First-principles data

When a B-on-Si substitution (site 3 of 7) in triclinic ordered Ge0.125Si0.875 (P1) (1 out of 28) is calculated with GGA-PBEsol, the substitution energy is 0.62 eV.

When an As-on-Se substitution in tetragonal ordered MgS0.5Se0.5 (P-4m2) (1 out of 8) is calculated with r²SCAN, the substitution energy is 3.26 eV.

We ran LAK on Ge substituting for In (site 1 of 3) in In3Al2As4Sb (P1) (1 in 9) (remark: doubtful: it includes the strain energy of another functional's geometry) and found that its substitution energy is 1.64 eV.

We ran GGA-PBE on an Ag-on-Cu substitution in B2 PdCu (Pm-3m) (1 out of 16) (remark: doubtful: it includes the strain energy of another functional's geometry) and found that its substitution energy is 0.47 eV.

We ran DFT-LDA on B substituting for Si (site 2 of 3) in wollastonite (CaSiO3) (P-1) (1 in 6) (remark: doubtful: it includes the strain energy of another functional's geometry) and found that its substitution energy is 3.51 eV.

We ran GGA-PBE on As substituting for C (next to 3 Si and 1 Ta) in TaSiC2 (P3m1) (1 in 18) and found that its substitution energy is 0.23 eV.

We ran SevenNet-0 (machine-learned potential) on a N-on-O substitution in tetragonal germanium dioxide (1 out of 16) and found that its substitution energy is 4.75 eV.

When an Al-on-Si substitution (site 2 of 2) in monoclinic silica (P21) (1 out of 12) is calculated with PET-OMat-S (machine-learned potential), the substitution energy is 1.68 eV.